DFT results

Calculations on Y2ScIr2 in C2/m with r2SCAN yield a ρλ product along the least favorable axis of 51.8 ×10⁻¹⁶ Ω m². Calculations on Mg2ZrCo9 in R-3m with r2SCAN yield a ρλ product along the least favorable axis of 13.1 ×10⁻¹⁶ Ω m² and a spin polarization of the current of 46 %.